{"formula": "KNaGeF6", "sg": "F-43m", "xc": "SCAN", "minimum optical phonon frequency ω_min at the Γ point (imaginary modes negative) [1/cm]": 52.59}